Within DLPNO-CCSD(T)/CBS//B3LYP-D4 plus ωB97M-V/SMD solvation, the breaking of the Si-O bond in a cluster model of SiO₂, Si(OSiH₃)(OH)₂-OH, on reaction with HF₂⁻ in the aqueous phase (associative pathway, 3 additional explicit waters, etchant concentration 1 mol/L) (remark: this method missed its lab check) is found to have a Gibbs energy of the reactant complex relative to the separated reactants (25 °C) of 7.5 kJ/mol, a Gibbs energy of the first transition state relative to the separated reactants (Si-F forms and H transfer, 25 °C) of 56.0 kJ/mol, a Gibbs energy of the first intermediate relative to the separated reactants (adduct, 25 °C) of 29.9 kJ/mol, a Gibbs energy of the second transition state relative to the separated reactants (2 H transfers, 25 °C) of 47.7 kJ/mol, a Gibbs energy of the second intermediate relative to the separated reactants (adduct, 25 °C) of 30.4 kJ/mol and a Gibbs energy of the third transition state relative to the separated reactants (Si-O breaks, 25 °C) of 33.0 kJ/mol.

an isolated Mo⁰–Ag⁰ atom pair (in the lowest electronic state located) was studied in scalar-relativistic r2SCAN, where its highest occupied orbital energy (1.3 Å apart) equals -3.87 eV, its highest occupied orbital energy (1.4 Å apart) equals -3.72 eV, its highest occupied orbital energy (1.5 Å apart) equals -4.24 eV, its highest occupied orbital energy (1.6 Å apart) equals -4.19 eV, its highest occupied orbital energy (1.8 Å apart) equals -4.19 eV and its highest occupied orbital energy (2 Å apart) equals -4.31 eV.

An In atom (bonded to 5 O; to 6 O without the defect; 3.97 Å from the defect) at interstitial H (charge -1; as H on metal; nearest metals In at 1.9 Å, In at 2.0 Å, In at 2.8 Å, In at 2.8 Å and In at 3.1 Å) in amorphous In2O3 was studied in LAK on r2SCAN geometries (remark: such values missed their lab check, which had only other elements; a learned potential made the glass; usually not the lowest form at this charge; includes a lasting rearrangement of the glass), where its quadrupole coupling C_Q of ¹¹⁵In equals -225 MHz.

Within LAK on r2SCAN geometries, a Zn atom (bonded to 5 O; 2.41 Å from the defect) at interstitial H (charge -1; as a hydroxyl; nearest metals Zn at 2.3 Å, Zn at 2.4 Å, Ga at 2.5 Å, In at 2.7 Å and In at 3.0 Å) in amorphous oxide with a metal composition of In:Ga:Zn = 1:2:1 (remark: such values missed their lab check; a learned potential made the glass; metals trap two of the electrons, and in HSE06 such forms are almost never as stable as charge +1) is found to have a quadrupole coupling C_Q of ⁶⁷Zn of 17.2 MHz.

Sr(C5Me5)2 adsorbed on hydroxylated α-Al2O3(0001), with 15.3 bridging OH per nm² (coverage 0.73 per nm², intact) was studied in RPBE-D3//r2SCAN+rVV10 (remark: not checked against measurements), where its adsorption energy (negative if bound) equals -1.17 eV.

The O self-interstitial paired with the O self-interstitial in β-Ga₂O₃ (C2/m, monoclinic) (charge +1, spin 1/2, about C1 symmetry, nucleus: O with 1 O at 1.43 Å and 2 Ga at 1.89 to 1.94 Å, 2.46 Å from the atom with the most spin) was studied in r2SCAN on HSE06 geometries (remark: this charge is never the stable one; in a test radical the isotropic part was over 25% off the all-electron value), where its isotropic ¹⁷O hyperfine coupling a equals -4.31 MHz and its axial ¹⁷O hyperfine coupling b (A∥ = a + 2b) equals -5.58 MHz.

Within HSE06 on r2SCAN+rVV10 geometries, Ga in place of Zr at the 180° domain wall on (010) in polar orthorhombic (Pca21) ZrO2 (with the tetragonal pattern reversed and the polar layers in register, which is locally Pbca, charge -1, defect at (0, 0, 0) of the non-polar parent's cell, one defect per 54 Å² of wall) (remark: not checked against measurements; uncorrected for its images' field, which can attract the wall) is found to have a binding energy to the wall (positive if they attract) of 0.002 eV and a size of its energy difference between the two domains of 0.002 eV.

the gas-phase dissociative ionization e⁻ + AsHBr2 → AsBr2⁺ + H + 2 e⁻ was studied in ωB97M-V//ωB97X-D3(BJ) (remark: not checked against measurements), where its thermochemical threshold energy at 0 K equals 11.14 eV.

An O vacancy paired with an In vacancy in ZnGaInO₄ (P2/m, monoclinic) (ordered-cation model, ground-state structure for each q) was studied in DD-r2SCAN (remark: not checked against measurements), where its relaxation volume (charge -1, Fermi level at the valence band top) equals 2.4 Å³, its relaxation volume (charge -1, Fermi level at the conduction band bottom) equals -1.3 Å³, its slope of the formation energy with tensile biaxial strain in the (001) plane (charge -1, Fermi level at the valence band top) equals 26 meV/% and its slope of the formation energy with tensile strain under uniaxial stress along [100] (charge -1, Fermi level at the valence band top) equals 46 meV/%.

A Si atom (bonded to 4 O at 1.62 to 1.64 Å; 1.8 Å into the amorphous SiO2 from the Si0.75Ge0.25/SiO2 interface at the channel's upper face) in a stack of HfO2/SiO2 on Si0.75Ge0.25(001) strained to Si was studied in HSE06 ΔSCF (remark: atoms' shifts narrowly missed their lab check; one small model of the interface; the alloy is an ordered stand-in; the frozen core made Si's shifts 12% too large in test molecules; includes this model's interface dipole), where its core-level Si 2p binding-energy shift (relative to the mean line inside the Si0.75Ge0.25) equals 3.70 eV.

Within r2SCAN+rVV10, the zinc blende phase of Al₀.₈₃Sc₀.₁₇N with 2.08% of the cations and 2.08% of the N atoms removed to form compensating vacancies (stress-free, Al₃₉Sc₈N₄₇ SQS supercell, one configuration) is found to have a lattice constant a of 4.451 Å.

O on Se's site in free-standing monolayer SnSe (puckered) was studied in HSE06 (remark: the defect holds the carrier little better than the perfect sheet does; one charge is never the lowest in HSE06 (negative U); such values missed their lab check), where its transition level above valence band (0/-1) equals 1.66 eV, its transition level below conduction band (0/-1) equals -0.06 eV and its transition level relative to the vacuum level (0/-1) equals -3.12 eV.

Within rev-vdW-DF2, coherently strained Zn on Pd(110) (remark: the same calculation in r2SCAN+rVV10 missed its lab check on wetting) is found to have an energy per atom to add monolayer 1 from the unstrained bulk metal (negative if it wets) of -1.49 eV, an energy per atom to add monolayer 2 from the unstrained bulk metal of 0.07 eV, an energy per atom to add monolayer 3 from the unstrained bulk metal of -0.15 eV, a change in surface energy from the first monolayer, against the bulk metal of -2.20 J/m², a binding energy per atom of the first monolayer against free atoms (positive if bound) of 2.59 eV and an energy per atom to bury the first monolayer under the substrate's top layer of 0.17 eV.

the aqueous cleavage of the Si-O bond of SiH-O at a corner of the cage Si4O6, whose other corners bear H (a cluster model of hydrogen silsesquioxane) by HF with H3O⁺ (associative reaction path, 1 M etchant as a preformed complex, 3 added explicit waters) was studied in ωB97M-V/SMD//B3LYP-D4 (remark: this method missed its lab check), where its Gibbs energy of the reactant complex relative to the separated reactants (25 °C) equals 37.0 kJ/mol, its Gibbs energy of the first transition state relative to the separated reactants (Si-F forms and H transfer, 25 °C) equals 45.3 kJ/mol, its Gibbs energy of the intermediate relative to the separated reactants (adduct, 25 °C) equals 40.4 kJ/mol and its Gibbs energy of the product complex relative to the separated reactants (25 °C) equals -53.0 kJ/mol.

A full inhibitor layer of pivalic acid (bound by tBuCOOH → C5H9O2* + ½ H2) on Cu (111), bare (surface cell area 1.48 nm², 3.4 molecules nm⁻²) was studied in optB88-vdW//r2SCAN+rVV10 (remark: r2SCAN+rVV10 missed its lab check on layers' densities and losses), where its mean reaction energy per molecule equals -0.89 eV and its reaction energy of putting back the most weakly held molecule equals -0.83 eV.

Within r2SCAN+rVV10//rev-vdW-DF2, the reaction Ru(PhEt)(chd)* + O* → Ru(chd)* + cyclo[C(CH2CH3)CH(O)CHCHCHCH]* on Ru(10-15) (PhEt: ethylbenzene, chd: 1,3-cyclohexadiene) (remark: the same calculation in rev-vdW-DF2 missed its lab check; a bond is so stretched that an adsorbate may be little more than its pieces; the saddle is only one stage's, and another may be higher; the barrier may be far too high, as the path may not begin at the reactant's lowest pose; the path may not begin at the reactant's pose; DFT didn't follow the whole path) is found to have an activation barrier from the separately adsorbed reactants of 2.90 eV.

V_O defect in amorphous In-Ga oxide, In/Ga = 1/5 (180-atom supercell, sample 1) was studied in HSE06 (relaxed in HSE06) + transition-state theory with r2SCAN prefactors (remark: a learned potential made the glass; not checked against measurements), where its activation energy of the defect's diffusivity (charge +2, 100 to 400 °C) equals 1.59 eV and its log10 of the diffusivity's Arrhenius prefactor in cm²/s (charge +2, 100 to 400 °C) equals -1.8.

Within B2GP-PLYP-D3(BJ)//ωB97X-D3(BJ), the loss of Br⁻ from WOBr₂ on gas-phase electron attachment to leave neutral WOBr (remark: not checked against measurements; a ground state's spin is unsure) is found to have a thermochemical threshold energy at 0 K of 0.93 eV.

Within rev-vdW-DF2//r2SCAN+rVV10, the ligand transfer O* + Hhfac → O-H* + hfac*, which hands hfac to a top W atom (originally bonded to 5 O) on adsorbate-free m-WO₃(001) (1.08 nm² supercell) (remark: not checked against measurements) is found to have an adsorption energy before reaction (negative if bound) of -0.66 eV.

N-decorated O vacancy near the interface of amorphous Al₂O₃ on amorphous InGaZn₄O₇ (in the amorphous InGaZn₄O₇, 6.4 Å away from interface 1) was studied in r2SCAN (remark: one site in one model; a metastable level in HSE06; the glass itself may hold the carrier; the same calculation in HSE06 missed its lab check), where its transition level above valence band of amorphous InGaZn4O7 (0/-1) equals 0.25 eV.

Within RPBE//rev-vdW-DF2, triclinic RuP₄ (remark: not checked against measurements) is found to have a formation energy (from solid Ru and black phosphorus) of -0.46 eV per atom.

A gain peak (mostly the Si-H stretch of SiH bonded to three Si) in the infrared difference spectrum (after less before, reacting groups only, field normal to the surface, 20 cm-1 line width) of the step SnH4(g) → SnH3* + H* (at the two atoms of one dimer (bare Si and bare Si)) on clean Si(001)-(2×1) surface (2.4 nm² surface cell) was studied in r2SCAN+rVV10 (remark: the product may have lower forms), where its harmonic wavenumber equals 2160 cm-1.

Within r2SCAN + Boltzmann transport with electron-phonon scattering, NaCl-type YS (remark: this method missed its lab check) is found to have a phonon-limited resistivity at 295 K of 23.6 μΩ cm and an electron mean free path at 295 K, as ρλ over the phonon-limited resistivity of 4.23 nm.

Within detailed balance with unit sticking on rev-vdW-DF2, SiCl₃I on Si-terminated HfSi(210) (b < c < a setting) (remark: this method missed its lab check on binding energies; an adsorbate has partly split) is found to have a log10 of the desorption rate constant in s⁻¹ (200 °C) of -5.6, a log10 of the desorption rate constant in s⁻¹ (300 °C) of -1.8 and a log10 of the desorption rate constant in s⁻¹ (400 °C) of 0.8.